Simulation summary

Formula & Space group & Method & Bulk modulus B$_0$ [GPa] \\
\hline
In$_3$AlSb$_4$ & P$\bar{4}$3m, no. 215 & r²SCAN+rVV10 & 49 \\
Sm$_2$RhGe$_3$ & P6/mmm, no. 191 & DFT (r2SCAN) & 97 \\
ErNi2B & Pnma & DFT (r2SCAN) & 164 \\
RhTa3S6 & P6322 & r²SCAN+rVV10 & 116 \\
MgHfCl6 & P-31c & r²SCAN+rVV10 & 17 \\
YTiSbO6 & P312 & DFT (r2SCAN) & 162 \\
Sr$_8$ZnMn$_3$Ge$_8$O$_4$S$_{24}$ & I$\bar{4}$, no. 82 & DFT (r2SCAN) & 47 \\
GdWO$_4$Br & P$\bar{1}$, no. 2 & r²SCAN+U & 46 \\
CuSnAsTe & R3m & r²SCAN+rVV10 & 60 \\
Zr$_5$PdSb$_3$ & P6$_3$/mcm, no. 193 & DFT (r2SCAN) & 125 \\
Fe13Pt3 & Pm-3m & DFT (r2SCAN) & 193 \\
Co$_4$ZnGa$_{11}$ & P2/m, no. 10 & r²SCAN+rVV10 & 118 \\
Ta$_5$Se$_2$ & I4/mmm, no. 139 & r²SCAN+rVV10 & 89 \\
Y3Ni6Ga2 & Im-3m & DFT (r2SCAN) & 112 \\
Lu2CoRu3 & R-3m & DFT (r2SCAN) & 170 \\
MnCd$_{15}$Sn$_{16}$As$_{24}$P$_8$ & P1, no. 1 & r²SCAN+rVV10 & 60 \\